MgCuN in F-43m by HSEsol => calculated VBM–CBM gap 0.00 eV
HgZrH6 in R-3m, #166 by PBEsol => calculated VBM–CBM gap 0.00 eV